{"compound": "gallium nitride (GaN)", "system": "boron substituting for nitrogen, q = -1, 1 unpaired spin", "method": "HSE06 hybrid DFT", "remark": "from a small supercell, whose images affect the defect strongly", "on-site spring constant k_min of boron in the most compliant direction [eV/Å²]": 14.6, "intermediate principal value of the onsite force-constant tensor Φii of the boron atom [eV/Å²]": 17.2, "on-site IFC of B (stiffest axis) [eV/Å²]": 19.6}